(101)-oriented alpha-cristobalite SiO₂ with 4.9 Q3 Si-OH surface sites per nm², band of the Si-O stretch of OH bonded to Si (the higher in wavenumber of 2 such; 3 modes per cell) at the reacting site after the step O-SiMe3* + Sn(NMe2)4 → O-Sn(NMe2)3* + SiMe3(NMe2) (earlier: SiMe3(NMe2) binds at O-H and loses NMe2 as HNMe2), 1.6 nm² supercell by rev-vdW-DF2 (remark: the product may have lower forms) -> mean length of the stretching bonds 1.625 Å
OH-covered monoclinic HfO₂(-111) (2.3 terminal OH nm⁻², 2.3 bridging OH nm⁻²), band of the antisymmetric C-H stretch of CH2 bonded to two C (mixed with the antisymmetric C-H stretch of CH2 bonded to C and Si; one mode per cell) at the reacting site after the step O-H* + Si(nPr)Cl3 → O-Si(nPr)Cl2* + HCl, 1.3 nm² supercell by r2SCAN+rVV10 (remark: the product may have lower forms) -> mean length of the stretching bonds 1.095 Å, Cartesian force constant between the bond's two atoms (along the bond) 28.9 eV/Å², share of the named motion in the band 58 %
β-Si₃N₄(0001) surface terminated with 6.0 NH₂ and 6.0 NH per nm², band of the antisymmetric N-H stretch of weakly hydrogen-bonded NH2 bonded to Hf and Si (one mode per cell) at the reacting site after the step N-H* + HfBr4 → N-HfBr3* + HBr, 1.5 nm² supercell by r2SCAN+rVV10 (remark: the product may have lower forms) -> mean length of the stretching bonds 1.015 Å, Cartesian force constant between the bond's two atoms (along the bond) 40.3 eV/Å², hydrogen-bond length from H to Br or N 2.49 Å
Si(110) with adsorbed H covering the rest of the surface, band of the symmetric Ge-Cl stretch of Cl bonded to Ge (mixed with the Ge-Si stretch of Si bonded to Ge and three Si; motion of the slab's own bonds; one mode per cell) at the reacting site after the step GeCl4(g) → GeCl3* + Cl* (at two bonded surface atoms (bare Si and bare Si)), 1.3 nm² supercell by rev-vdW-DF2 (remark: the product may have lower forms) -> mean length of the stretching bonds 2.182 Å
p(2×2)-O on Ir(111) at a quarter monolayer in fcc hollows, band of the antisymmetric Ru-C stretch of CH bonded to two C and Ru (mixed with the skeletal bend at C bonded to three C and Ru; skeletal bend at CH bonded to two C and Ru; the lower in wavenumber of 2 such; one mode per cell) at the reacting site after the step Ru(EtCp)2 → C14H17Ru* + H* (Ru(EtCp)2 dissociates at a C-H bond of an ethyl's CH3), 1.0 nm² supercell by r2SCAN+rVV10 (remark: the product may have lower forms) -> mean length of the stretching bonds 2.181 Å, Cartesian force constant between the bond's two atoms (along the bond) 6.3 eV/Å², share of the named motion in the band 38 %
OH-terminated amorphous InGaZnO₄ (6.9 OH nm⁻²), band of the symmetric Si-O stretch of O bonded to Ga and Si (mixed with the Ga-O stretch of O bonded to Ga and Si; one mode per cell) at the reacting site after the step O-H* + O-Si(SiCl3)Cl2* → (O)2Si(SiCl3)Cl* + HCl (earlier: Si2Cl6 binds at O-H and loses Cl as HCl; SiCl3 = trichlorosilyl), 1.2 nm² supercell by rev-vdW-DF2 (remark: one small patch, and a learned potential made the glass; the product may have lower forms) -> mean length of the stretching bonds 1.622 Å
bare Mo(110), band of the C-H stretch of CH2 bonded to C and two Mo (the higher in wavenumber of 2 such; one mode per cell) at the reacting site after the step Et* → CH2=CH2* + H* (earlier: Et is adsorbed alone), 1.1 nm² cell by r2SCAN+rVV10 (remark: the product may have lower forms) -> mean length of the stretching bonds 1.091 Å, Cartesian force constant between the bond's two atoms (along the bond) 30.9 eV/Å²
α-Al₂O₃(0001) (hydroxylated, bridging OH: 15.3 nm⁻²), band of the C-C stretch of CH3 bonded to C (one mode per cell) at the reacting site after the step O-SiMe3* + ZnEt2 → O-ZnEt* + SiMe3Et (earlier: SiMe3(NMe2) binds at O-H and loses NMe2 as HNMe2), 1.4 nm² supercell by DFT (PBEsol) (remark: another conformer than in r2SCAN+rVV10; the product may have lower forms) -> mean length of the stretching bonds 1.528 Å